Calculated properties

## Si, C_i-C_i pair, charge -1, C2h symmetry, local vibrational mode: the 2nd highest of 5, shared by the defect's C and C
r2SCAN results
vibrational frequency in the harmonic approximation: 1060 cm^-1
harmonic vibrational frequency (64-site supercell, single k-point): 1078 cm^-1
ω_harm (both defect ¹²C → ¹³C): 1026 cm^-1
harmonic vibrational frequency with silicon-30 substituted for silicon-28 at a site 1.78 Å from the defect's carbon atom: 1058 cm^-1

## hydroxylated α-cristobalite SiO2(101) (single silanols, 4.9 OH/nm²), band of the bend of OH bonded to Si (mixed with the motion of the slab's own bonds; the higher in wavenumber of 2 such; one mode per cell) at the reacting site before the step O-H* + SiH3(NiPr2) → O-SiH3* + HNiPr2, A_cell = 1.6 nm²
r2SCAN+rVV10 results
remark: such values missed their lab check in r2SCAN+rVV10
vibrational frequency in the harmonic approximation: 981 cm^-1